Relaxed structures from a DFT study of C on Si's site near the interface of SiO2 on the polar faces of 4H-SiC (model 3)

They can include metastable forms and reference structures, such as a clean host or a free molecule. Learned potentials proposed many of the starting structures, and made any amorphous part.

A periodic cell (C92H8O62Si118, charge -1, net moment 1 μB), relaxed in r2SCAN:
280
Lattice="11.0972 0 0 -0.4268 11.089 0 -0.2774 0.1456 26.3739" pbc="T T T"
C 3.261 7.49 0.538
C 4.128 4.505 0.6
C 5.5 9.651 0.649
C 0.031 0.06 0.726
C 8.027 0.794 0.654
C 5.026 1.534 0.683
C 1.956 2.192 0.737
C 10.126 3.019 0.717
C 7.137 3.773 0.666
C 1.15 5.226 0.729
C 6.31 6.715 0.741
C 9.295 5.973 0.779
C 0.324 8.178 0.773
C 8.504 8.991 0.802
C 2.407 10.417 0.814
Si 3.713 2.76 1.226
Si 2.862 5.749 1.246
Si 9.767 1.27 1.263
Si 6.735 2.035 1.298
Si 0.723 3.504 1.327
Si 8.848 4.25 1.315
Si 5.852 4.99 1.299
Si 8.026 7.211 1.33
Si 5.002 7.945 1.271
Si 2.024 8.662 1.347
Si 4.182 10.892 1.264
Si -0.108 6.462 1.358
Si 10.223 9.453 1.392
Si 7.166 10.19 1.353
Si 1.62 0.55 1.601
C 9.727 1.281 3.186
C 6.726 2.028 3.185
C 3.721 2.767 3.152
C 0.745 3.504 3.217
C 8.854 4.243 3.206
C 5.86 4.986 3.184
C 2.883 5.738 3.16
C -0.099 6.464 3.239
C 8.014 7.222 3.215
C 5.004 7.945 3.173
C 2.038 8.67 3.237
C 7.161 10.168 3.224
C 4.165 10.893 3.179
C 10.174 9.431 3.267
C 1.612 0.548 3.39
Si 6.298 0.304 3.838
Si 8.438 2.515 3.831
Si 5.436 3.261 3.814
Si 2.457 4.008 3.82
Si 7.576 5.481 3.834
Si 4.581 6.221 3.822
Si 6.719 8.436 3.837
Si 3.74 9.172 3.847
Si 3.342 1.053 3.875
Si 0.31 1.797 3.898
Si 10.564 4.741 3.857
Si 1.609 6.949 3.862
Si 9.724 7.701 3.872
Si 0.767 9.89 3.932
Si 8.877 10.658 3.864
C 6.3 0.3 5.729
C 8.439 2.516 5.728
C 5.444 3.26 5.711
C 2.462 4.005 5.723
C 10.572 4.743 5.748
C 7.579 5.48 5.727
C 4.587 6.22 5.718
C 6.721 8.431 5.73
C 3.74 9.175 5.742
C 3.33 1.05 5.76
C 0.322 1.791 5.776
C 1.611 6.954 5.754
C 9.72 7.699 5.761
C 0.763 9.904 5.802
C 8.87 10.652 5.753
Si 1.613 0.555 6.402
Si 9.715 1.289 6.385
Si 6.726 2.027 6.351
Si 3.743 2.779 6.369
Si 0.757 3.518 6.388
Si 8.864 4.247 6.363
Si 5.867 4.988 6.351
Si 2.889 5.724 6.376
Si -0.096 6.469 6.392
Si 8.009 7.204 6.372
Si 5.015 7.939 6.37
Si 2.042 8.672 6.407
Si 10.147 9.419 6.409
Si 7.156 10.153 6.366
Si 4.172 10.896 6.379
C 6.727 2.024 8.23
C 3.737 2.778 8.246
C 8.873 4.252 8.241
C 5.867 4.988 8.233
C 7.159 10.146 8.246
C 1.609 0.555 8.29
C 9.721 1.285 8.257
C 0.761 3.516 8.273
C 2.886 5.726 8.265
C -0.089 6.477 8.279
C 8.017 7.206 8.253
C 5.013 7.934 8.255
C 2.037 8.676 8.293
C 10.152 9.424 8.292
C 4.165 10.892 8.256
Si 10.992 0.061 8.936
Si 8.014 0.785 8.87
Si 5.009 1.539 8.87
Si 2.043 2.284 8.92
Si 10.145 3.009 8.894
Si 7.159 3.76 8.854
Si 4.161 4.496 8.902
Si 1.182 5.242 8.922
Si 9.302 5.98 8.902
Si 6.311 6.712 8.883
Si 3.309 7.442 8.928
Si 8.449 8.926 8.919
Si 5.45 9.658 8.885
Si 2.459 10.402 8.921
Si 0.331 8.197 8.953
C 8.011 0.773 10.738
C 5.001 1.534 10.742
C 7.163 3.761 10.715
C -0.109 0.069 10.842
C 2.049 2.289 10.818
C 10.144 3.001 10.773
C 4.157 4.499 10.793
C 1.177 5.245 10.817
C 9.319 5.984 10.786
C 6.32 6.714 10.755
C 3.299 7.438 10.832
C 8.463 8.922 10.811
C 5.449 9.65 10.764
C 2.455 10.404 10.815
C 0.336 8.21 10.873
Si 6.727 2.023 11.292
Si 1.607 0.564 11.447
Si 0.743 3.514 11.419
Si 8.868 4.253 11.371
Si 5.889 4.99 11.369
Si 5.029 7.917 11.4
Si 7.162 10.14 11.394
Si 4.178 10.893 11.385
Si 9.674 1.295 11.454
Si 3.77 2.78 11.462
Si 2.872 5.709 11.485
Si -0.086 6.479 11.491
Si 8.027 7.183 11.451
Si 2.047 8.692 11.508
Si 10.148 9.442 11.526
C 6.721 1.99 13.088
C 8.895 4.253 13.194
C 5.869 4.988 13.189
C 1.611 0.592 13.331
C 0.728 3.517 13.29
C 8.035 7.165 13.315
C 5.024 7.886 13.269
C 7.141 10.114 13.267
C 4.193 10.884 13.256
C 9.629 1.296 13.381
C 3.803 2.776 13.402
C 2.858 5.686 13.435
C -0.059 6.489 13.423
C 2.078 8.714 13.454
C 10.166 9.465 13.494
Si 6.326 0.333 13.772
Si 6.744 8.348 13.848
Si 3.372 1.034 13.889
Si 0.25 1.807 13.874
Si 8.266 2.641 13.918
Si 5.664 3.28 13.93
Si 10.521 4.745 13.885
Si 4.627 6.14 13.873
Si 2.426 3.912 14
Si 9.691 7.686 14.015
Si 3.853 9.169 13.952
Si 8.781 10.657 14.009
Si 7.547 5.286 14.066
Si 1.654 6.991 14.102
Si 0.814 9.999 14.082
C 7.122 3.576 15.164
O 6.424 0.491 15.398
O 3.462 0.871 15.513
O 0.157 1.928 15.501
O 10.31 4.731 15.525
O 4.714 5.952 15.499
H 9.653 7.64 15.499
O 6.646 8.227 15.482
O 2.188 3.623 15.638
O 4.2 9.192 15.579
O 8.45 10.645 15.649
O 1.05 10.266 15.728
O 1.868 7.288 15.77
H 7.144 3.637 16.245
Si 1.165 2.677 16.519
Si 5.483 8.734 16.491
Si 7.091 11.053 16.46
Si 2.474 0.17 16.577
Si 10.711 4.947 17.053
Si 4.414 6.104 17.059
C 1.783 6.796 17.077
O 1.797 1.447 17.347
O 0.596 6.198 17.26
O 6.274 9.906 17.302
O 2.819 5.931 17.366
O 7.902 1.133 17.494
O 5.004 7.555 17.506
O 0.34 3.597 17.566
O 2.87 10.56 17.773
O 5.093 4.896 17.877
O 9.51 5.418 18.032
O 1.841 7.841 18.033
O 6.863 3.187 18.812
Si 7.517 1.712 18.924
Si 5.581 4.105 19.185
Si 9.738 6.189 19.447
O -0.466 7.55 19.393
Si 2.684 10.468 19.37
Si 1.067 8.082 19.482
O 6.482 0.729 19.712
O 1.281 9.687 19.676
O 8.891 1.778 19.794
O 4.409 3.148 19.76
O 3.927 9.551 19.883
O 8.277 6.584 19.991
O 3.087 0.838 20.097
O 6.021 5.194 20.3
O 10.508 5.11 20.399
O 6.028 7.862 20.425
Si 6.852 6.506 20.735
Si 3.815 2.088 20.836
O 1.642 7.463 20.894
Si 4.895 8.875 20.984
Si 6.274 0.58 21.322
Si 9.006 1.74 21.398
O 5.656 10.112 21.728
O 4.993 1.455 21.756
O 2.856 2.902 21.848
O 9.402 3.205 21.921
Si 10.385 4.482 21.877
O 10.086 0.674 21.959
O 7.578 1.249 22.008
O 3.985 7.996 21.986
O 2.88 5.572 22.079
Si 2.606 7.172 22.169
O 7.147 6.356 22.328
O 0.704 4.12 22.533
Si 2.311 4.176 22.671
O 9.689 5.6 22.792
O 8.745 9.646 23.239
Si 8.277 6.002 23.418
Si 9.493 11.077 23.41
O 2.085 7.57 23.704
O -0.132 11.058 24.079
O 2.721 4.159 24.251
O 8.653 7.29 24.298
O 9.025 0.839 24.445
Si 8.054 8.756 24.405
O 7.794 4.909 24.479
O 6.447 8.631 24.498
O 5.298 4.148 24.599
O 3.957 9.119 24.638
O 5.955 11.114 24.645
O 7.144 2.438 24.655
O 4.088 6.401 24.735
Si 3.167 7.728 24.973
Si 3.935 4.824 25.116
Si 7.59 0.998 25.177
Si 6.774 3.888 25.189
Si 5.376 9.683 25.167
Si 0.813 0.405 25.541
O 1.357 1.977 25.689
O 8.534 9.45 25.775
O 1.735 10.556 25.761
H 4.755 1.667 25.958
H 9.882 3.191 25.992
H 0.815 5.363 26.004
H 6.057 6.852 26.02
H 0.039 8.332 26.049
H 9.054 6.131 26.064

A periodic cell (C92H8O62Si118, charge +2), relaxed in r2SCAN:
280
Lattice="11.0972 0 0 -0.4268 11.089 0 -0.2774 0.1456 26.3739" pbc="T T T"
C 4.136 4.502 0.597
C 3.298 7.491 0.605
C 0.045 0.057 0.722
C 8.039 0.793 0.654
C 5.039 1.532 0.679
C 1.973 2.18 0.721
C 10.141 3.016 0.708
C 7.145 3.769 0.661
C 1.172 5.225 0.727
C 6.325 6.715 0.746
C 5.521 9.651 0.665
C 9.31 5.972 0.772
C 0.347 8.177 0.769
C 8.52 8.987 0.797
C 2.426 10.423 0.809
Si 3.73 2.762 1.221
Si 9.773 1.269 1.255
Si 6.747 2.034 1.292
Si 0.73 3.507 1.321
Si 8.856 4.249 1.302
Si 5.863 4.988 1.29
Si 2.88 5.743 1.262
Si -0.096 6.461 1.349
Si 8.039 7.21 1.325
Si 5.032 7.95 1.301
Si 4.203 10.892 1.266
Si 2.036 8.662 1.363
Si 10.235 9.45 1.386
Si 7.183 10.192 1.354
Si 1.619 0.547 1.604
C 3.731 2.764 3.149
C 9.739 1.279 3.182
C 6.736 2.025 3.183
C 0.758 3.501 3.209
C 8.866 4.24 3.198
C 5.871 4.984 3.181
C 2.896 5.734 3.17
C -0.086 6.463 3.233
C 8.028 7.221 3.213
C 5.024 7.946 3.192
C 2.05 8.675 3.246
C 7.176 10.167 3.226
C 4.179 10.893 3.182
C 10.186 9.43 3.264
C 1.622 0.547 3.391
Si 6.31 0.304 3.834
Si 8.446 2.514 3.822
Si 5.447 3.261 3.806
Si 2.468 4.006 3.816
Si 10.571 4.742 3.845
Si 7.586 5.481 3.824
Si 4.596 6.22 3.821
Si 6.735 8.438 3.838
Si 3.754 9.175 3.848
Si 3.353 1.052 3.869
Si 0.315 1.798 3.892
Si 1.619 6.949 3.857
Si 9.733 7.702 3.864
Si 0.773 9.891 3.932
Si 8.886 10.658 3.859
C 6.311 0.298 5.729
C 8.446 2.515 5.722
C 5.452 3.258 5.707
C 2.47 4.002 5.719
C 10.581 4.742 5.738
C 7.589 5.479 5.721
C 4.598 6.219 5.717
C 1.62 6.955 5.748
C 6.733 8.432 5.732
C 3.75 9.176 5.742
C 3.337 1.047 5.757
C 0.328 1.79 5.771
C 9.728 7.7 5.755
C 0.768 9.905 5.803
C 8.877 10.652 5.752
Si 6.735 2.024 6.343
Si 8.874 4.244 6.349
Si 5.879 4.985 6.34
Si 1.62 0.555 6.394
Si 9.722 1.287 6.378
Si 3.751 2.773 6.357
Si 0.766 3.514 6.374
Si 2.899 5.722 6.361
Si -0.086 6.468 6.376
Si 8.018 7.204 6.36
Si 5.027 7.938 6.361
Si 2.052 8.673 6.396
Si 10.152 9.419 6.403
Si 7.167 10.152 6.365
Si 4.183 10.895 6.372
C 6.732 2.024 8.229
C 3.741 2.774 8.238
C 8.877 4.25 8.232
C 5.874 4.989 8.227
C 2.89 5.728 8.248
C 8.018 7.208 8.244
C 5.018 7.937 8.248
C 1.608 0.56 8.287
C 9.722 1.284 8.256
C 0.765 3.514 8.262
C -0.088 6.48 8.263
C 2.041 8.682 8.281
C 10.148 9.427 8.293
C 7.163 10.145 8.255
C 4.17 10.895 8.253
Si 7.166 3.756 8.844
Si 10.996 0.061 8.933
Si 8.018 0.783 8.871
Si 5.016 1.537 8.865
Si 2.05 2.284 8.913
Si 10.153 3.005 8.88
Si 4.166 4.488 8.876
Si 1.187 5.24 8.895
Si 9.302 5.98 8.876
Si 6.315 6.714 8.868
Si 3.315 7.442 8.907
Si 0.336 8.201 8.931
Si 8.45 8.918 8.922
Si 5.453 9.658 8.882
Si 2.467 10.407 8.908
C 8.007 0.772 10.748
C 5.004 1.541 10.744
C 7.166 3.765 10.715
C 6.315 6.722 10.748
C -0.114 0.073 10.844
C 2.049 2.295 10.818
C 10.148 2.998 10.764
C 4.156 4.492 10.761
C 1.172 5.246 10.781
C 9.307 5.988 10.757
C 3.296 7.443 10.805
C 0.333 8.222 10.839
C 8.454 8.911 10.836
C 5.442 9.653 10.767
C 2.454 10.424 10.798
Si 6.723 2.031 11.299
Si 8.883 4.261 11.339
Si 5.868 5 11.328
Si 0.743 3.528 11.41
Si 2.866 5.711 11.442
Si -0.096 6.492 11.433
Si 8.016 7.169 11.448
Si 5.01 7.925 11.395
Si 7.148 10.139 11.406
Si 4.169 10.903 11.387
Si 1.602 0.572 11.451
Si 9.668 1.3 11.455
Si 3.768 2.786 11.458
Si 2.042 8.709 11.474
Si 10.147 9.444 11.52
C 6.726 2.007 13.11
C 8.924 4.268 13.175
C 5.849 5.007 13.155
C 1.602 0.607 13.336
C 0.726 3.532 13.285
C 2.863 5.67 13.344
C -0.077 6.505 13.307
C 5.007 7.884 13.27
C 7.132 10.104 13.283
C 4.192 10.898 13.26
C 9.619 1.305 13.395
C 3.811 2.784 13.418
C 8.021 7.121 13.378
C 2.072 8.753 13.381
C 10.153 9.467 13.477
Si 6.318 0.339 13.789
Si 3.362 1.034 13.914
Si 0.243 1.828 13.886
Si 8.283 2.669 13.896
Si 5.647 3.311 13.905
Si 10.559 4.804 13.88
Si 7.535 5.286 13.912
Si 4.574 6.15 13.874
Si 6.713 8.344 13.878
Si 3.822 9.176 13.947
Si 2.421 3.94 14
Si 1.628 6.996 14.018
Si 9.725 7.688 14.012
Si 8.771 10.654 14.026
Si 0.802 9.993 14.073
C 7.154 3.747 15.138
O 6.445 0.553 15.405
O 3.444 0.843 15.534
O 0.114 2.001 15.503
O 10.422 4.946 15.538
O 4.624 5.907 15.509
H 9.722 7.64 15.491
O 6.603 8.174 15.503
O 2.197 3.64 15.634
O 1.738 7.106 15.573
O 4.178 9.209 15.57
O 1.003 10.271 15.71
O 8.437 10.63 15.656
H 7.153 3.731 16.224
Si 1.157 2.711 16.517
Si 5.444 8.745 16.495
Si 7.087 11.063 16.475
Si 2.418 0.161 16.585
Si -0.343 5.038 17.096
Si 4.485 6.078 17.089
O 1.765 1.464 17.332
O 6.245 9.915 17.283
O 7.908 1.143 17.496
O 4.954 7.564 17.506
O 0.35 3.661 17.557
O 2.907 5.821 17.603
O 0.729 6.197 17.668
O 5.242 4.891 17.845
O 2.722 10.484 17.797
O 9.511 5.558 17.983
C 1.903 6.468 18.034
O 6.906 3.17 18.865
Si 7.534 1.679 18.952
O 2.058 7.35 18.959
Si 5.605 4.07 19.194
Si 2.607 10.47 19.409
Si 9.624 6.221 19.478
O 10.507 7.607 19.525
O 4.383 3.113 19.648
O 6.487 0.686 19.705
O 8.911 1.72 19.805
O 1.205 9.678 19.756
O 3.856 9.564 19.901
O 8.134 6.574 19.951
Si 0.871 8.122 19.95
O 3.019 0.857 20.088
O 5.94 5.147 20.352
O 10.41 5.107 20.371
O 5.849 7.798 20.519
Si 3.792 2.113 20.791
Si 6.745 6.481 20.781
Si 4.765 8.88 21.053
Si 6.246 0.562 21.317
Si 8.992 1.711 21.413
O 1.198 7.67 21.452
O 4.975 1.48 21.699
O 2.883 3.006 21.781
O 5.574 10.108 21.754
O 9.344 3.196 21.912
Si 10.336 4.464 21.862
O 10.097 0.676 21.975
O 7.563 1.202 22.009
O 3.757 8.103 22.049
O 2.726 5.682 22.107
O 7.12 6.346 22.351
Si 2.437 7.251 22.413
O 0.667 4.082 22.483
Si 2.268 4.218 22.648
O 9.67 5.594 22.779
O 8.756 9.639 23.239
Si 8.268 5.998 23.426
Si 9.505 11.067 23.416
O 2.015 7.562 23.971
O -0.114 11.04 24.081
O 2.711 4.186 24.223
O 8.66 7.283 24.301
Si 8.066 8.75 24.403
O 9.044 0.828 24.458
O 7.791 4.911 24.494
O 6.459 8.629 24.505
O 7.161 2.434 24.649
O 5.291 4.124 24.596
O 3.968 9.11 24.693
O 5.962 11.113 24.655
O 4.116 6.406 24.764
Si 3.935 4.821 25.101
Si 3.208 7.724 25.096
Si 7.603 0.995 25.171
Si 6.772 3.879 25.179
Si 5.396 9.682 25.179
Si 0.821 0.396 25.536
O 1.39 1.968 25.694
O 8.552 9.444 25.776
O 1.764 10.575 25.773
H 4.769 1.66 25.954
H 9.896 3.186 25.983
H 0.847 5.365 26.002
H 6.064 6.863 26.025
H 0.07 8.332 26.045
H 9.065 6.134 26.057

A periodic cell (C92H8O62Si118), relaxed in r2SCAN:
280
Lattice="11.0972 0 0 -0.4268 11.089 0 -0.2774 0.1456 26.3739" pbc="T T T"
C 4.134 4.5 0.602
C 3.293 7.487 0.609
C 0.044 0.059 0.729
C 8.039 0.794 0.661
C 5.037 1.531 0.687
C 1.967 2.191 0.739
C 10.138 3.019 0.715
C 7.144 3.77 0.666
C 1.166 5.228 0.735
C 5.519 9.649 0.67
C 9.307 5.973 0.779
C 6.323 6.715 0.752
C 0.344 8.178 0.779
C 8.519 8.99 0.808
C 2.422 10.415 0.823
Si 3.724 2.755 1.229
Si 9.779 1.27 1.263
Si 6.744 2.033 1.302
Si 0.734 3.504 1.325
Si 8.858 4.249 1.312
Si 5.861 4.987 1.3
Si 2.876 5.74 1.27
Si 8.04 7.21 1.335
Si 5.03 7.947 1.308
Si 4.196 10.89 1.272
Si -0.095 6.462 1.358
Si 2.037 8.665 1.37
Si 10.239 9.452 1.394
Si 7.184 10.191 1.363
Si 1.632 0.549 1.605
C 9.736 1.281 3.186
C 6.734 2.026 3.188
C 3.729 2.764 3.155
C 0.753 3.503 3.217
C 8.862 4.241 3.203
C 5.867 4.984 3.186
C 2.892 5.733 3.174
C -0.09 6.464 3.239
C 8.024 7.222 3.218
C 5.02 7.946 3.196
C 7.173 10.168 3.232
C 4.175 10.892 3.186
C 2.046 8.671 3.252
C 10.183 9.431 3.269
C 1.62 0.547 3.394
Si 6.307 0.303 3.842
Si 8.446 2.514 3.829
Si 5.444 3.259 3.813
Si 2.464 4.003 3.822
Si 7.585 5.48 3.83
Si 4.592 6.218 3.828
Si 6.733 8.438 3.845
Si 3.349 1.051 3.876
Si 0.317 1.797 3.896
Si 10.572 4.74 3.852
Si 1.617 6.948 3.864
Si 9.733 7.701 3.87
Si 3.75 9.173 3.855
Si 0.773 9.891 3.936
Si 8.886 10.658 3.865
C 6.306 0.299 5.734
C 8.443 2.515 5.726
C 5.449 3.259 5.712
C 2.467 4.002 5.723
C 10.577 4.742 5.744
C 7.585 5.479 5.724
C 4.594 6.219 5.721
C 6.728 8.433 5.735
C 3.746 9.177 5.747
C 3.334 1.047 5.76
C 0.324 1.79 5.774
C 1.616 6.954 5.753
C 9.724 7.7 5.759
C 0.765 9.905 5.806
C 8.873 10.653 5.755
Si 6.731 2.026 6.349
Si 5.874 4.987 6.345
Si 1.614 0.556 6.399
Si 9.718 1.288 6.381
Si 3.747 2.775 6.362
Si 0.761 3.515 6.379
Si 8.869 4.245 6.354
Si 2.893 5.723 6.368
Si -0.092 6.468 6.381
Si 8.013 7.205 6.364
Si 5.021 7.939 6.366
Si 2.046 8.674 6.402
Si 10.147 9.42 6.407
Si 7.162 10.154 6.369
Si 4.177 10.897 6.378
C 6.729 2.023 8.232
C 3.739 2.773 8.241
C 8.874 4.248 8.234
C 5.871 4.987 8.229
C 8.014 7.207 8.245
C 1.606 0.557 8.289
C 9.719 1.284 8.258
C 0.763 3.513 8.264
C 2.887 5.726 8.253
C -0.091 6.478 8.267
C 5.014 7.936 8.251
C 2.038 8.68 8.285
C 10.145 9.425 8.294
C 7.16 10.145 8.256
C 4.167 10.894 8.257
Si 7.161 3.757 8.845
Si 10.992 0.062 8.931
Si 8.013 0.784 8.871
Si 5.011 1.538 8.867
Si 2.044 2.285 8.913
Si 10.148 3.006 8.88
Si 4.16 4.491 8.878
Si 1.181 5.24 8.898
Si 9.296 5.98 8.876
Si 6.309 6.714 8.868
Si 3.308 7.443 8.912
Si 0.331 8.202 8.934
Si 8.445 8.918 8.92
Si 5.448 9.658 8.884
Si 2.459 10.407 8.912
C 8.007 0.77 10.748
C 5.003 1.536 10.747
C 7.164 3.76 10.716
C 6.312 6.718 10.748
C -0.115 0.07 10.844
C 2.048 2.292 10.818
C 10.148 2.996 10.763
C 4.152 4.491 10.763
C 1.17 5.244 10.784
C 9.305 5.984 10.755
C 3.294 7.439 10.811
C 0.332 8.218 10.842
C 8.452 8.908 10.835
C 5.442 9.65 10.768
C 2.452 10.415 10.801
Si 6.725 2.024 11.294
Si 8.885 4.254 11.332
Si 5.868 4.992 11.322
Si 1.605 0.567 11.445
Si 9.671 1.295 11.446
Si 0.746 3.524 11.405
Si 2.867 5.705 11.445
Si -0.095 6.486 11.433
Si 8.017 7.162 11.44
Si 5.012 7.919 11.39
Si 7.15 10.134 11.399
Si 4.169 10.895 11.383
Si 3.769 2.781 11.451
Si 2.042 8.702 11.484
Si 10.15 9.439 11.514
C 6.722 2.003 13.108
C 8.919 4.265 13.17
C 5.846 5.004 13.151
C 1.6 0.603 13.335
C 0.724 3.531 13.285
C 2.853 5.676 13.35
C -0.084 6.502 13.305
C 5.005 7.884 13.268
C 7.13 10.104 13.281
C 4.188 10.89 13.261
C 9.619 1.304 13.391
C 3.806 2.781 13.417
C 8.014 7.12 13.372
C 2.066 8.731 13.396
C 10.151 9.464 13.476
Si 6.315 0.335 13.777
Si 3.363 1.032 13.902
Si 0.247 1.823 13.872
Si 8.287 2.662 13.882
Si 5.645 3.306 13.892
Si 10.559 4.802 13.864
Si 7.535 5.28 13.896
Si 4.57 6.145 13.853
Si 6.713 8.341 13.864
Si 3.815 9.166 13.936
Si 2.424 3.942 13.988
Si 9.725 7.679 13.999
Si 8.775 10.652 14.011
Si 1.62 6.983 14.052
Si 0.808 9.984 14.061
C 7.156 3.738 15.129
O 6.436 0.546 15.401
O 3.446 0.846 15.53
O 0.118 1.984 15.495
O 10.408 4.93 15.532
O 4.629 5.918 15.5
H 9.704 7.633 15.48
O 6.61 8.183 15.497
O 2.199 3.631 15.633
O 1.637 7.013 15.61
O 4.172 9.197 15.571
O 1.002 10.268 15.71
O 8.438 10.635 15.652
H 7.158 3.724 16.215
Si 1.157 2.702 16.501
Si 5.447 8.746 16.48
Si 7.084 11.06 16.459
Si 2.417 0.161 16.569
Si -0.326 5.037 17.075
Si 4.499 6.084 17.072
O 1.764 1.46 17.331
O 6.246 9.915 17.281
O 7.901 1.139 17.491
O 0.34 3.646 17.545
O 4.974 7.564 17.507
O 2.932 5.822 17.62
O 5.26 4.893 17.83
O 0.746 6.146 17.751
O 2.73 10.492 17.791
O 9.528 5.569 17.971
C 1.925 6.476 18.028
Si 7.54 1.678 18.943
O 6.924 3.175 18.875
O 2.081 7.405 18.914
Si 5.622 4.083 19.18
Si 2.62 10.485 19.396
Si 9.648 6.236 19.459
O 10.525 7.628 19.52
O 4.401 3.13 19.649
O 6.485 0.696 19.705
O 8.917 1.705 19.8
O 1.219 9.701 19.765
O 8.158 6.591 19.944
Si 0.898 8.137 19.928
O 3.869 9.582 19.901
O 3.035 0.872 20.079
O 5.956 5.169 20.331
O 10.424 5.126 20.368
O 5.875 7.821 20.515
Si 3.802 2.128 20.784
Si 6.767 6.496 20.768
Si 4.781 8.893 21.047
Si 6.25 0.577 21.318
Si 9 1.712 21.408
O 1.229 7.67 21.427
O 4.978 1.493 21.701
O 2.885 3.017 21.77
O 5.583 10.123 21.753
O 9.364 3.2 21.89
Si 10.346 4.476 21.854
O 10.094 0.673 21.98
O 7.564 1.225 22.003
O 3.78 8.104 22.038
O 2.744 5.687 22.103
O 7.131 6.346 22.339
Si 2.456 7.257 22.408
O 0.677 4.099 22.476
Si 2.28 4.227 22.65
O 9.671 5.595 22.777
O 8.756 9.642 23.244
Si 8.268 5.996 23.427
Si 9.504 11.071 23.431
O 2.023 7.573 23.957
O -0.117 11.051 24.087
O 2.72 4.186 24.219
O 8.656 7.285 24.294
Si 8.064 8.753 24.412
O 9.03 0.838 24.451
O 7.791 4.901 24.482
O 6.457 8.629 24.501
O 5.293 4.138 24.596
O 7.145 2.432 24.653
O 3.972 9.106 24.691
O 5.962 11.109 24.657
O 4.105 6.407 24.761
Si 3.935 4.823 25.117
Si 3.203 7.728 25.108
Si 7.596 0.996 25.187
Si 6.77 3.879 25.192
Si 5.396 9.68 25.193
Si 0.83 0.402 25.549
O 1.374 1.975 25.689
O 8.546 9.446 25.779
O 1.751 10.553 25.77
H 4.765 1.66 25.962
H 9.893 3.189 25.99
H 0.84 5.37 26.01
H 6.062 6.862 26.031
H 9.065 6.133 26.064
H 0.07 8.336 26.055
